DFT results

Task: estimate the r2SCAN result for Cu5PtNi5W (space group Cm).
Answer: energy of formation -0.01 eV per atom

Q: What does HSE06 give for ordered Zn0.5Cd0.5Ac2O4 (space group Cmmm)?
A: The energy of formation is -2.72 eV per atom.

Q: What does r²SCAN+rVV10 give for Pt5Fe (space group P-62m)?
A: The energy of formation is -0.14 eV per atom.

Q: What does r²SCAN+D3(BJ) give for As3SeS2Cl3 (space group R3)?
A: The energy of formation is -0.43 eV per atom.